## Pb2Cd2S3Se (Pmm2)
MACE-MPA-0 (machine-learned potential) results
lowest optical phonon at the zone centre (negative if imaginary): 17.98 cm⁻¹

## C<sub>14</sub>H<sub>10</sub>N<sub>2</sub> (P2<sub>1</sub>/c), at 1 GPa
HSE06+D3(BJ) results
lowest optical phonon at the zone centre (negative if imaginary): 60.28 cm⁻¹

## ScGeSbS<sub>4</sub> (R3m)
rev-vdW-DF2 results
remark: doubtful: the gap is so narrow that the bands may be inverted
hole mass (harmonic mean over directions): 0.404 m_e

## Ba<sub>3</sub>GeSe<sub>4</sub> (P4/mmm)
r2SCAN results
volume: 34 Å³ per atom

## Ca<sub>2</sub>PtRhSi<sub>2</sub> (P2<sub>1</sub>/m), -1.5% biaxial strain in the (001) plane
AM05 results
density of states within about 0.4 eV of the Fermi level: 0.565 states/eV per atom

## Hf<sub>5</sub>ScRh<sub>4</sub> (P4/mmm)
r2SCAN-L results
remark: doubtful: it includes the strain energy of another functional's geometry
formation energy: -0.6 eV per atom

## CuSnO3 (R-3)
SevenNet-0 (machine-learned potential) results
remark: without LO-TO splitting
highest zone-center phonon: 523 cm⁻¹

## Sr<sub>4</sub>Sn<sub>3</sub>O<sub>10</sub> (I4/mmm), +2.4% biaxial strain in the (100) plane
r2SCAN results
volume: 15 Å³ per atom

## RuAl3 (P63/mmc)
HSE06 results
volume: 15 Å³ per atom

## rocksalt cadmium selenide
MS-B86bl results
mean Fermi velocity: 3.562 10⁵ m/s

## CsRbCu<sub>2</sub>F<sub>6</sub> (I422), at 4 GPa
PET-MAD-S 1.6 (machine-learned potential) results
volume: 14 Å³ per atom

## Ba<sub>2</sub>Ag<sub>4</sub>InSn<sub>3</sub> (P-4m2)
HSE06 results
elastic constant C33: 75.90 GPa
elastic constant C44: 22.61 GPa
Poisson's ratio (Hill average): 0.307
longitudinal speed of sound in a polycrystal: 3.296 km/s
transverse speed of sound in a polycrystal: 1.740 km/s
elastic Debye temperature: 193.0 K

## InGaAl8As4P6 (Pm), -0.75% biaxial strain in the (001) plane
r2SCAN results
hole mass (harmonic mean over directions): 0.339 m_e
energy relative to the unstrained cell: 1.479 meV/atom
mean in-plane stress, positive in tension: -1.434 GPa

## C<sub>14</sub>H<sub>4</sub>S<sub>12</sub> (P2<sub>1</sub>)
PBEsol+D3(BJ) results
calculated band gap: 1.1 eV

## Hf<sub>2</sub>RePt (P4/mmm)
LDA results
volume: 17 Å³ per atom

## cubic Hf3N4 (I-43d), +3% biaxial strain in the (110) plane, other dimensions held
rMS-RPBEl results
energy relative to the unstrained cell: 23.24 meV/atom
mean in-plane stress, positive in tension: 10.12 GPa